Calculated properties

a free-standing (100) film of 8 cation layers cut from tetragonal (P42/nmc) HfO2, indexed on a 3.6 × 3.6 × 5.2 Å cell, with 1 × (O replaced by 2 Cl) on each face per 37 Å² cell
functional: PBEsol on r²SCAN+rVV10 geometries
remark: not checked against measurements; it may have no barrier to the lower form; rough, as the bare film leaves this phase; only metastable
surface reaction energy for HCl on the bare film, per O swapped for 2 Cl with H2O eliminated (negative if downhill): -1.645 eV

a free-standing (011) film of 8 cation layers cut from polar orthorhombic (Pca21) Hf0.5Zr0.5O2, polar axis c, Hf and Zr in alternate planes, with 3 HCl taken up on each face per 37 Å² cell
functional: LDA on r²SCAN+rVV10 geometries
remark: not checked against measurements; includes the effect of the field from its faces' net charge; it may have no barrier to the lower form; rough, as the bare film leaves this phase; only metastable
reaction energy per HCl taken up by the bare film (negative if exothermic): -1.392 eV

unsupported (100) nanosheet comprising 8 cationic layers of t-ZrO2 (P42/nmc), orientation given for a 3.6 × 3.6 × 5.2 Å bulk cell, each surface carrying 3 adsorbed NH3 per 37 Å²
functional: one-shot HSE06 on r²SCAN+rVV10 orbitals and geometries
remark: not checked against measurements; rough, as the bare film leaves this phase
reaction energy per NH3 taken up by the bare film (negative if exothermic): -0.609 eV